Simulation summary

Q: What does DFT (PBEsol) give for TiMoN2 (space group C2/m) (+1.6% biaxial strain in the (100) plane)?
A: The electronic DOS in a window of about ±0.4 eV centered on the Fermi energy is 0.354 states/eV per atom, the strain energy is 10.48 meV/atom and the avg. in-plane stress (+ = tension) is 10.85 GPa.

Q: What does DFT (LDA) give for W2Sn2S3Se5 (space group P3m1)?
A: The electronic DOS in a window of about ±0.4 eV centered on the Fermi energy is 0.222 states/eV per atom.

Q: What does DFT (PBE) give for Mg5AgAuZn5 (space group Pm) (-1% biaxial strain in the (010) plane) (remark: doubtful: the average over energy may be far from the value at the Fermi level itself, and can even change the other way)?
A: The electronic DOS in a window of about ±0.4 eV centered on the Fermi energy is 0.334 states/eV per atom.

Task: estimate the RPBE+U result for Nb2ZrTiO8 (space group Pmm2).
Answer: electronic DOS in a window of about ±0.4 eV centered on the Fermi energy 0.450 states/eV per atom, spin polarization near EF 13.81 % and max. atomic spin moment ms 0.814 μB

Q: What does DFT (PBEsol) give for Pt8Al2Te (space group P4/mmm) (on the lattice of Pt8In2Te)?
A: The electronic DOS in a window of about ±0.4 eV centered on the Fermi energy is 0.488 states/eV per atom.

Task: estimate the DFT (PBEsol) result for ordered Zr0.25Ti0.75Si (space group Pmc2_1) (Pmc21 order with 30% unlike pairs).
Answer: electronic DOS in a window of about ±0.4 eV centered on the Fermi energy 0.393 states/eV per atom and relative energy E_rel (reference: P21/m ordering) 3.272 meV/atom

Q: What does DFT (r2SCAN) give for Sc3Co2Ge3 (space group Cmcm) (-2% biaxial strain in the (001) plane)?
A: The electronic DOS in a window of about ±0.4 eV centered on the Fermi energy is 0.575 states/eV per atom, the strain energy is 10.02 meV/atom and the avg. in-plane stress (+ = tension) is -4.690 GPa.

Task: estimate the DFT (PBE) result for Mn2FePd9 (space group P4/mmm) (remark: doubtful).
Answer: electronic DOS in a window of about ±0.4 eV centered on the Fermi energy 0.810 states/eV per atom and spin polarization near EF -14.22 %

Q: What does optB88-vdW give for Hf2TiNbN4 (space group Pmn21) (+2% biaxial strain in the (001) plane)?
A: The electronic DOS in a window of about ±0.4 eV centered on the Fermi energy is 0.388 states/eV per atom.

Q: What does AM05 give for Zr3Mn3Bi2 (space group R32) (spins ferromagnetic)?
A: The electronic DOS in a window of about ±0.4 eV centered on the Fermi energy is 1.062 states/eV per atom, the spin polarization near EF is -12.38 % and the max. atomic spin moment ms is 2.702 μB.

Task: estimate the DFT (r2SCAN) result for Hf3Ti2Ga3 (space group P6_3/mcm) (remark: doubtful: the average over energy may be far from the value at the Fermi level itself, and can even change the other way).
Answer: electronic DOS in a window of about ±0.4 eV centered on the Fermi energy 0.780 states/eV per atom

Task: estimate the DFT (PBE) result for RuCuAl4 (space group P2_1/m) (+1.5% uniaxial strain along [001]).
Answer: electronic DOS in a window of about ±0.4 eV centered on the Fermi energy 0.409 states/eV per atom

Q: What does LAK give for V2Al5 (space group P4/mbm)?
A: The electronic DOS in a window of about ±0.4 eV centered on the Fermi energy is 0.506 states/eV per atom.

Task: estimate the PBE+D3(BJ) result for Ag2ZnIn2S5 (space group P3m1) (+1.5% biaxial strain in the (0001) plane).
Answer: electronic DOS in a window of about ±0.4 eV centered on the Fermi energy 0.321 states/eV per atom, strain energy 2.487 meV/atom and avg. in-plane stress (+ = tension) 1.072 GPa

Q: What does rev-vdW-DF2 give for InBN2 (space group Cm) (at 12 GPa)?
A: The electronic DOS in a window of about ±0.4 eV centered on the Fermi energy is 0.084 states/eV per atom.

Task: estimate the DFT (PBE) result for WMo2VSe8 (space group P-6m2) (+1% biaxial strain in the (0001) plane).
Answer: electronic DOS in a window of about ±0.4 eV centered on the Fermi energy 0.146 states/eV per atom, spin polarization near EF -27.14 % and max. atomic spin moment ms 1.156 μB

Task: estimate the vdW-DF2 result for nickel(II) oxide (NiO) (space group P4/nmm).
Answer: electronic DOS in a window of about ±0.4 eV centered on the Fermi energy 1.030 states/eV per atom

Task: estimate the DFT (PBEsol) result for TaW2Mo3N6 (space group P3m1) (+0.75% biaxial strain in the (11-20) plane).
Answer: electronic DOS in a window of about ±0.4 eV centered on the Fermi energy 0.684 states/eV per atom, strain energy 1.660 meV/atom and avg. in-plane stress (+ = tension) 2.985 GPa

Q: What does DFT (PBE) give for HfZrTiN3 (space group P-3m1) (P-3m1 order with 0% unlike pairs)?
A: The electronic DOS in a window of about ±0.4 eV centered on the Fermi energy is 0.338 states/eV per atom.

Q: What does DFT (PBE) give for L12 MnZn3 (spins alternating (001) planes)?
A: The electronic DOS in a window of about ±0.4 eV centered on the Fermi energy is 0.429 states/eV per atom, the max. atomic spin moment ms is 2.926 μB and the energy referenced to the solution from a ferromagnetic initial guess is -48.37 meV per Mn atom.
Experiment gives MnZn3 (α) an ordered moment of 2.5 μB (for Mn, neutron diffraction).

Q: What does rSCAN give for Hf4Zr2CS5 (space group Cm)?
A: The electronic DOS in a window of about ±0.4 eV centered on the Fermi energy is 0.365 states/eV per atom.

Task: estimate the DFT (PBEsol) result for Co3Cu4Al5 (space group Cmm2).
Answer: electronic DOS in a window of about ±0.4 eV centered on the Fermi energy 0.550 states/eV per atom, spin polarization near EF -25.89 % and max. atomic spin moment ms 1.244 μB

Q: What does revPBE give for NbW4MoC6 (space group P-6m2) (-2% biaxial strain in the (0001) plane)?
A: The electronic DOS in a window of about ±0.4 eV centered on the Fermi energy is 0.253 states/eV per atom.

Task: estimate the DFT (PBEsol) result for TiTaAl2 (space group C2/m) (+1.5% uniaxial strain along [010]).
Answer: electronic DOS in a window of about ±0.4 eV centered on the Fermi energy 0.635 states/eV per atom

Q: What does DFT (PBEsol) give for Mn2AuZn (space group P4/mmm) (+2% uniaxial strain along [110], other dimensions held)?
A: The electronic DOS in a window of about ±0.4 eV centered on the Fermi energy is 0.668 states/eV per atom, the max. atomic spin moment ms is 3.383 μB, the strain energy is 3.979 meV/atom and the uniaxial stress (tension positive) is 4.382 GPa.

Q: What does rev-vdW-DF2 give for Mn5Si3 (space group P6_3/mcm) (+3% biaxial strain in the (0001) plane)?
A: The electronic DOS in a window of about ±0.4 eV centered on the Fermi energy is 1.163 states/eV per atom.

Q: What does DFT (r2SCAN) give for ordered Ta0.5Nb0.5SiC2 (space group P3m1) (P3m1 order with 40% unlike pairs)?
A: The electronic DOS in a window of about ±0.4 eV centered on the Fermi energy is 0.342 states/eV per atom.

Q: What does r2SCAN+D3(BJ) give for AlB2N3 (space group P3m1)?
A: The electronic DOS in a window of about ±0.4 eV centered on the Fermi energy is 0.183 states/eV per atom.

Task: estimate the rSCAN result for Sn2CuO3 (space group Cmm2).
Answer: electronic DOS in a window of about ±0.4 eV centered on the Fermi energy 0.239 states/eV per atom

Q: What does DFT (r2SCAN) give for FePtNi6 (space group Cmcm)?
A: The electronic DOS in a window of about ±0.4 eV centered on the Fermi energy is 0.871 states/eV per atom, the spin polarization near EF is -64.55 % and the max. atomic spin moment ms is 3.168 μB.

Task: estimate the DFT (r2SCAN) result for RuIr2NbO8 (space group Cmmm).
Answer: electronic DOS in a window of about ±0.4 eV centered on the Fermi energy 0.375 states/eV per atom

Q: What does DFT (PBEsol) give for ZrTa7C8 (space group I4/mmm) (+2.4% biaxial strain in the (001) plane)?
A: The electronic DOS in a window of about ±0.4 eV centered on the Fermi energy is 0.306 states/eV per atom, the strain energy is 29.98 meV/atom and the avg. in-plane stress (+ = tension) is 17.03 GPa.